Simulation summary

crystal, space group, method, volume [Å³ per atom]
Pd₆SbTe₂, "I4mm, tetragonal", HSE06, 19